Compound, Symmetry, Case, Functional, Result
rhombohedral CaMg4Sc, R3m, on the lattice of CaMg4Nd, GGA-PBEsol, mean nearest-neighbor separation 3.229 Å; average distance from the Sc site to its 16 nearest neighbors 3.635 Å
hexagonal TiMoSe4, P-6m2, "+1.5% uniaxial strain along [0001], other dimensions held", PBE+D3(BJ), mean nearest-neighbor separation 2.541 Å; shortest Mo–X distance (X in the first shell) 2.543 Å; first-shell Mo bond distance (max.) 2.543 Å
monoclinic ordered W0.25Mo0.75O3, Pm, +1.5% shear strain between [100] and [001], rev-vdW-DF2, mean nearest-neighbor separation 1.778 Å; shortest Mo–X distance (X in the first shell) 1.680 Å; first-shell Mo bond distance (max.) 2.132 Å
hexagonal HgS, P63mc, "+2.25% biaxial strain in the (0001) plane, other dimensions held", GGA-PBEsol, mean nearest-neighbor separation 2.588 Å; shortest Hg–X distance (X in the first shell) 2.588 Å; first-shell Hg bond distance (max.) 2.592 Å
ReCu, P4/mmm, on the lattice of TaCu, GGA-PBE, mean nearest-neighbor separation 2.770 Å; average distance from the Re site to its 12 nearest neighbors 2.779 Å
rhombohedral ordered In0.4Al0.6As, R3m, "-4.5% biaxial strain in the (0001) plane, other dimensions held", GGA-PBEsol, mean nearest-neighbor separation 2.426 Å; shortest As–X distance (X in the first shell) 2.394 Å; first-shell As bond distance (max.) 2.570 Å
CoPt2Ni3Si6, P4mm, "+1% biaxial strain in the (001) plane, other dimensions held", GGA-PBEsol, mean nearest-neighbor separation 2.333 Å; shortest Si–X distance (X in the first shell) 2.238 Å; first-shell Si bond distance (max.) 2.839 Å
Ga2PAs, P-4m2, on the lattice of In2PAs, GGA-PBE, mean nearest-neighbor separation 2.616 Å; average distance from the Ga site to its 4 nearest neighbors 2.631 Å